Calculated properties

compound	space group	case	theory	remark	result
Pt2FeTa	I4/mmm	-	PBEsol+DMFT	-	largest lasting moment of a d shell in the paramagnet 2.074 μB; largest instantaneous moment of a d shell 2.453 μB
CaLa2Ag6	P6/mmm	neutral Ag interstitial, 27-atom cell, from the pure elements	r²SCAN+SOC	-	defect formation energy 0.27 eV
ZnCd3S3Te	R3m	Se atom occupying a Te lattice site (Se_Te), 1 of 4 replaced	PET-OMAD-S+D3(BJ) (machine-learned potential)	-	substitution energy -0.67 eV
Ga4N3P	I-42m	-	LAK	-	calculated widest gap near the Fermi level 1.522 eV; calculated gap between filled and empty levels 1.522 eV
Ni2Pd (10-10)	P-3m1	6.7 Å slab	DFT-PBEsol	-	net moment 0.58 μB per atom
SnIrY (001)	Pnma	15.9 Å slab	HSE12s	-	calculated band gap 0.00 eV
calcite CaCO3	-	P atom occupying an O lattice site (P_O), 1 of 24 replaced	DFT-HSE06	-	calculated widest gap near the Fermi level 2.550 eV; calculated gap between filled and empty levels 2.260 eV; net spin moment of the cell 1 μB; largest spin moment on one atom 0.235 μB
KNaTeBr6	P312	(11-20) surface, 3.7 Å film	HISS	-	work function 6.60 eV
Cu3MgSr2As4	P-4m2	neutral vacancy on the Cu sublattice (V_Cu) (5-fold site), 40-atom simulation cell	DFT-r2SCAN	-	density of states within about 0.4 eV of the Fermi level 0.209 states/eV per atom
Ca3SiO5	P63mc	neutral Ca vacancy, 36-atom cell	r²SCAN+D3(BJ)-ATM	-	largest spin moment on one atom 0.599 μB
Al4PAs2Sb	I-42m	-	DFT-PBEsol	-	hole mass (harmonic mean over directions) 0.272 m_e; shear modulus (Hill average) 37.74 GPa; Young's modulus (Hill average) 95.98 GPa; elastic constant C11 104.6 GPa; elastic constant C12 52.61 GPa
RhCuSiS4	Imma	Pb atom occupying a Rh lattice site (Pb_Rh), 1 of 4 replaced	r²SCAN+rVV10	-	calculated widest gap near the Fermi level 0.466 eV; calculated gap between filled and empty levels 0.000 eV
RhFeS4	P21/c	neutral S antisite on the Rh site (S_Rh), 24-atom supercell, elemental reference states	r²SCAN+SOC	doubtful: it includes the strain energy of another functional's geometry	defect formation energy 5.01 eV
In6Mg6Sr	C2/m	neutral vacancy on the Mg sublattice (V_Mg) (site 2 of 2), 26-atom supercell, elemental reference states	DFT-HSE06	doubtful: it includes the strain energy of another functional's geometry	defect formation energy 0.68 eV
GaZnNi2Sc4 (10-10)	R-3m	6.6 Å slab	DFT-PBEsol	-	work function 3.37 eV
AuPtW (100)	P4/nmm	4.2 Å slab	HSEsol	-	calculated band gap 0.00 eV
RuNb7 (100)	I4/mmm	4.6 Å slab	HSE12s	-	calculated band gap 0.00 eV
Al4In3N7	Imm2	P atom occupying a N lattice site (P_N) (next to 3 Al and 1 In), 1 of 14 replaced	SOGGA11-X	-	calculated widest gap near the Fermi level 3.533 eV; calculated gap between filled and empty levels 3.533 eV
InPd2Np2	P4/mbm	Sn atom occupying an In lattice site (Sn_In), 1 of 6 replaced	DFT-PBEsol	not the ground state	substitution energy -0.50 eV
GaAu2BaSi	P4/nmm	-	DFT-HSE06	-	density of states within about 0.4 eV of the Fermi level 0.412 states/eV per atom
ReSrBa2O6 (010)	C2/m	8.9 Å slab	DFT-r2SCAN	-	mean distance to the nearest neighbour 2.117 Å; distance between the film's outermost nuclei 8.338 Å; shortest distance between two atoms 1.791 Å
SmLaN2	P4/mmm	-	MACE-MPA-0 (machine-learned potential)	-	elastic Debye temperature 420.1 K
V7Al	R-3m	Si substituting for Al, 1 in 4	DFT-r2SCAN	-	substitution energy -0.75 eV
CaO2 (001)	Immm	13.7 Å slab	DFT-r2SCAN	-	electron affinity 1.75 eV